Simulation summary

| formula | case | functional | remark | result |
|---|---|---|---|---|
| gas-phase dissociative electron attachment e⁻ + HfCp2H → HfCpH + Cp⁻ | - | ωB97M-V//ωB97X-D3(BJ) | not checked against measurements; a ground state's spin is unsure; spin-contaminated; a structure keeps a stray imaginary mode | thermodynamic energy threshold E_thr at 0 K 3.08 eV |
| elementary step Si2H6* → SiH3SiH2* + H* on the Si-terminated (011) surface of IrSi (axes b < a < c) | - | harmonic transition-state theory on r²SCAN+rVV10//rev-vdW-DF2 | the same calculation in rev-vdW-DF2 missed its lab check on barriers; an adsorbate has partly split; it probably has a faster way to split | log10(k_rev/s⁻¹) at 300 °C, per site at unit coverages -9.1 |
| hydroxylated α-cristobalite SiO2(101) (4.9 OH/nm², single silanols) | etch step (*O)Si(OH)3 + HF(g) → *OH + SiF(OH)3(g) (HF breaking the last Si-O back bond; once the site has reacted with 2 H2O), 1.63 nm² cell | r²SCAN+rVV10 | - | Si-F distance at the transition state (a bond that the reaction forms) 1.90 Å; O-H distance at the transition state (a bond that the reaction forms) 1.20 Å; fluorine–hydrogen separation in the transition state for the bond that breaks 1.17 angstrom; silicon–oxygen separation in the transition state for the bond that breaks 1.80 angstrom; lower limit on the imaginary-mode frequency ν_i at the saddle point 709 cm^-1 |
| formation of the GaCl2⁺/I⁻ ion pair in electron collisions with free GaCl2I molecules | - | r²SCAN-D4//ωB97X-D3(BJ) | not checked against measurements | thermodynamic energy threshold E_thr at 0 K 8.14 eV |
| β-Si3N4(0001) with 6.0 NH2/nm² and 6.0 NH/nm² | band of the N-H stretch of NH bonded to two Si (one mode per cell) at the reacting site before the step N-HfCl3* + NH3 → N-HfCl2(NH2)* + HCl (earlier: HfCl4 binds at N-H and loses Cl as HCl), 1.5 nm² cell | r²SCAN+rVV10 | - | bond length averaged over the stretching bonds 1.014 angstrom; Cartesian IFC between the bonded atoms in the bond direction 40.6 eV/Å² |
| bare InP(001)(2×4) mixed-dimer surface | reaction CBr4(g) → CBr3* + Br* (dissociative adsorption; CBr3 goes to the In atom and Br to the P atom) at the two atoms of one dimer (bare In and bare P), 2.77 nm² cell | r²SCAN+rVV10 | - | TS distance between the C and In atoms that become bonded 3.63 angstrom; TS distance between the Br and P atoms that become bonded 2.71 angstrom; transition-state interatomic distance of the C–Br bond broken in the reaction 2.26 angstrom; minimum possible magnitude of the imaginary frequency at the saddle point 80 cm^-1 |
| pristine (110) facet of rutile-type TiO2 | Cl atom (in Cl3Hf; bonded to Hf, and to Ti of the surface; one of 2 alike) of the adsorbed product of the step HfCl4 → HfCl3* + Cl*, coverage 0.87 per nm² | r²SCAN+rVV10 | the product may have lower forms | Cl–Hf bond length 2.49 angstrom; Cl–Ti bond length to the surface 2.60 angstrom; vertical distance above the highest heavy atom of the adsorbate-free surface 1.2 angstrom |
| clean ruthenium (0001) surface | reaction HfCl4 → HfCl3* + Cl* at a full inhibitor layer of 2,2,6,6-tetramethyl-3,5-heptanedione (enol) (bound by Hthd → C11H19O2* + ½ H2; 1.9 per nm²), less one molecule per cell,, 1.57 nm² cell, gas at 10 Pa | transition-state theory on rev-vdW-DF2//r²SCAN+rVV10 | not checked against measurements; the product can fall back, so it assumes a further step that takes 1 s; with estimated vibrations | lg(r_net / s⁻¹) per site, competing pathways excluded, T = 150 °C -0.2; lg(r_net / s⁻¹) per site, competing pathways excluded, T = 250 °C -0.1; lg(r_net / s⁻¹) per site, competing pathways excluded, T = 350 °C 0.0 |
| isolated neutral Kr–Xe atom pair | lowest electronic state found, relative to the separate atoms | scalar-relativistic CCSD(T) | the same calculation in r2SCAN missed its lab check on noble gases' repulsion below 80 eV | interaction potential at an internuclear distance of 1.1 Å 181.4 eV; interaction potential at an internuclear distance of 1.2 Å 128.9 eV; interaction potential at an internuclear distance of 1.3 Å 92.32 eV; interaction potential at an internuclear distance of 1.4 Å 66.69 eV; interaction potential at an internuclear distance of 1.5 Å 49.04 eV; interaction potential at an internuclear distance of 1.6 Å 36.83 eV |
| isolated neutral Ni–Sb atom pair | lowest electronic state found, classical scattering by the repulsive part of the potential, by centre-of-mass energy | scalar-relativistic r²SCAN | not checked against measurements | σ_m at 100 eV 4.32 Å²; σ_m at 300 eV 2.79 Å²; σ_m at 1000 eV 1.51 Å²; σ_m at 3000 eV 0.805 Å² |
| an adlayer of atomic H on Si/Ti-terminated Ti5Si3(0001) | 1.44 nm² cell | harmonic free energies on optB88-vdW//rev-vdW-DF2 | not checked against measurements; rough, and ignores reactions | equilibrium θ under H2 (10 Pa, 200 °C) 4.2 per nm²; equilibrium θ under H2 (10 Pa, 300 °C) 4.2 per nm²; equilibrium θ under H2 (10 Pa, 400 °C) 2.1 per nm² |
| gaseous GeCl4(PMe3) | name: tetrachloro(trimethylphosphine)germanium | PBE0-D3(BJ)//ωB97X-D3(BJ) | not checked against measurements | vertical IE 9.26 eV; adiabatic IP (cation fragments into a weakly bound complex) 7.43 eV; vertical electron affinity 0.71 eV; EA_adiab 1.77 eV; VDE (anion) 2.78 eV |